DFT results

According to HSE06 at r2SCAN's lattice, a Si-on-C antisite paired with a vanadium substitutional on Si in 4H-SiC (4H host, defect with charge +1 and trigonal C3v symmetry) has a mean distance from Si to 3 Si neighbours (for the defect's Si) of 2.198 Å.